1. InGaZnO4 (amorphous, 6.9 surface OH per nm²), O atom (in Cl2HOTi; bonded to H and Ti, and to Ga of the surface) of the adsorbed product of the step O-TiCl3* + H2O → O-TiCl2(OH)* + HCl (earlier: TiCl4 binds at O-H and loses Cl as HCl), adsorbed at a surface density of 0.86 × 10¹⁴ per cm²: HSE06 ΔSCF on r²SCAN+rVV10 geometries (remark: its lab check passed, but had no case like this; one small patch, and a learned potential made the glass; the surface is metastable, as it has a lower form; the product may have lower forms) core-level O 1s binding energy (from the vacuum level of the adsorbate-free surface, calibrated to one measured line) 537.36 eV, core-level O 1s binding-energy shift (relative to the substrate's own line) 2.82 eV
2. Ga dangling bond (backed by three N) with Si in place of the Ga near the interface of HfO2 on GaN(0001), HfO2/GaN interface 1, gallium-polar (0001) orientation of the GaN, 0.7 Å into the GaN: hybrid DFT (HSE06) (remark: one site in one model; this method missed its lab check) isotropic Si-29 hyperfine coupling of the atom with the most spin (charge state +1) -801.8 MHz
3. interstitial Ag near the interface of amorphous HfO2 on amorphous InGaZn4O7, 3.7 Å into the amorphous InGaZn4O7 from interface 2, bonded to 4 O at charge +5, bonded to 3 O + 3 Zn at charge +1: TASK (remark: one site in one model; a metastable level in HSE06; the glass itself may hold the carrier; includes a wider rearrangement of the stack; the defect moves or rebonds away from this site; its depth differs with its charge) transition level above valence band of amorphous InGaZn4O7 (+4/+1) 0.09 eV, transition level above valence band of amorphous InGaZn4O7 (+2/+1) 0.15 eV
4. indium zinc oxide (amorphous, 1 In per 5 Zn), Zn atom (bonded to 4 O; 3.77 Å from the defect) at an O vacancy (charge +2; the missing O was bonded to 2 In and 2 Zn; nearest metals In at 2.4 Å, In at 2.5 Å, Zn at 2.6 Å, Zn at 2.6 Å and Zn at 3.4 Å): LAK on r²SCAN geometries (remark: such values missed their lab check; a learned potential made the glass) quadrupole coupling C_Q of ⁶⁷Zn 15.9 MHz
5. BN (F-43m), Si on B's site next to a vacancy of N, charge 0, spin 1, about C3v symmetry, nucleus: B with 4 N at 1.55 to 1.57 Å, 4.22 Å from the atom with the most spin, mean of 6 alike: hybrid DFT (HSE06) (remark: in a test radical the isotropic part was over 25% off the all-electron value) isotropic ¹¹B hyperfine coupling a 6.07 MHz, axial ¹¹B hyperfine coupling b (A∥ = a + 2b) 1.02 MHz
6. Mo (Im-3m), Cu-N pair (Cu on Mo's site and interstitial N), 108-site supercell, 3.52 Å apart, sharing 2 host neighbours, N beside 6 Mo: DFT (r2SCAN) (remark: not checked against measurements; the interaction reaches far, so further shells and periodic images may matter) binding energy (positive if they attract) 0.232 eV
7. indium gallium oxide (amorphous, 2 In per 1 Ga), O atom (neighbours Ga at 2.03 Å (which has 6 O), Ga at 2.03 Å (5 O), In at 2.21 Å (6 O), In at 2.21 Å (6 O)), undefected host, quenched structure no. 2, broadening width 1 eV, energies corrected to reproduce the experimental peak in ZnO: LAK with a full core hole on r²SCAN geometries (remark: such values missed their lab check; a learned potential made the glass) onset of the O K-edge absorption (where the cross-section reaches 0.25 Mb) 531.94 eV, centroid of the O K-edge absorption (over 528 to 548 eV) 538.74 eV, peak energy of the O K-edge absorption (1st of 3 peaks) 534.7 eV, peak energy of the O K-edge absorption (2nd of 3 peaks) 538.8 eV, peak energy of the O K-edge absorption (3rd of 3 peaks) 541.0 eV
8. cubic yttrium oxide, N incorporated on the O sublattice, charge +4, C1 symmetry, local vibrational mode: the highest of 3: DFT (r2SCAN) (remark: its lab check passed, but had no case like this) harmonic wavenumber 1079 cm-1, harmonic wavenumber (¹⁵N in place of ¹⁴N at the defect's N) 1057 cm-1
9. polar orthorhombic (Pca21) ZrO2 with Ga on 9.38% of the cation sites and V on 9.38% of the cation sites, fully relaxed, one Zr26Ga3V3O64 special quasirandom structure (SQS), single-domain, x_1 along the long axis and x_3 along P, with P referenced to fluorite: DFT (r2SCAN) (remark: not checked against measurements; the polar phase is strongly distorted) elastic constant C11 179 GPa, elastic constant C22 345 GPa, elastic constant C33 350 GPa, elastic constant C23 135 GPa, elastic constant C13 67 GPa, elastic constant C12 90 GPa
10. P21/c Hf0.5Zr0.5O2 co-doped with 3.12% Sc on the cation sublattice and 1.56% H on the anion sublattice, no applied stress, one SQS realization with cell contents Zr16Hf15ScO63H: DFT (r2SCAN) mean static permittivity (at fixed strain) 18.6, lowest principal static permittivity (at fixed strain) 15.5, middle principal static permittivity (at fixed strain) 19.4, highest principal static permittivity (at fixed strain) 21.0
11. zinc-blende CdTe (F-43m), Pb on Cd's site, net spin 1 μB at charge +1 and 0 μB at charge 0: HISS (remark: such values missed their lab check) vertical emission energy if radiative (electron capture at charge +1) 1.02 eV, vertical photoionization energy (electron release from charge 0) 1.49 eV, vertical emission energy if radiative (hole capture at charge 0) 0.36 eV, vertical photoionization energy (hole release from charge +1) 0.83 eV
12. 4H polytype of SiC (P6₃mc) with oxygen substituted for 6.25% of its silicon atoms (3.0×10²¹ dopants per cm³), periodic neutral impurity centers of C1h symmetry, pseudo-cubic site with a first shell of 4 C, pristine r2SCAN lattice vectors, non-SOC calculation: DFT (r2SCAN) (remark: not checked against measurements; the structure may be peculiar to so small a cell; another form is close in energy, and other methods may prefer it; the valence band edge is ill-defined) calculated mean energy of the impurity band in the gap (above the valence band edge) 0.19 eV, calculated bottom of the impurity band in the gap (above the valence band edge) -0.06 eV, calculated top of the impurity band in the gap (above the valence band edge) 0.52 eV, filling of the impurity band in the gap 100 %, share on O of the impurity band in the gap 34 %, share on O's neighbors of the impurity band in the gap 25 %
13. wurtzite gallium nitride, Be incorporated on the Ga sublattice, charge 0, spin 1/2, about C3v symmetry, nucleus: Ga with 4 N at 1.94 to 1.95 Å, 4.37 Å from the atom with the most spin, mean of 6 alike: PBEsol on HSE06 geometries quadrupole coupling eQVzz/h of ⁶⁹Ga 2.15 MHz, net spin on the atom (in its Voronoi cell) 0.001 electrons
14. cubic boron arsenide, Sb incorporated on the B sublattice, spin-polarized, total moment 0 μB at charge state +2 and 1 μB at charge state +1: DFT (r2SCAN) (remark: such values missed their lab check) emission width at 0 K (electron capture at charge +2) 0.11 eV, emission width at 0 K (hole capture at charge +1) 0.12 eV
15. tantalum nitride (P-62m), Bi incorporated on the N sublattice, chemical potentials bounded by the elemental phases or spontaneous vacancy formation, competing compounds not considered: DFT (r2SCAN) (remark: not checked against measurements; may not be converged with the cell's size) solution energy (Ta-rich, Bi from bulk Bi) 10.66 eV, solution energy (N-rich, Bi from bulk Bi) 13.36 eV
16. atomic nitrogen occupying a subsurface interstice of nickel/silicon-terminated NiSi(010), b<a<c axes, N at 1.7 atoms per nm², lowest-energy site in the 2.15–4.3 Å depth range: r²SCAN+rVV10 on rescaled rev-vdW-DF2 geometries (remark: the same calculation in rev-vdW-DF2 missed its lab check on pure metals; run without spin, though it may be magnetic) absorption energy (N taken from gaseous NH3 minus 3/2 H2, negative if exothermic) 2.53 eV, energy relative to N on the surface 2.77 eV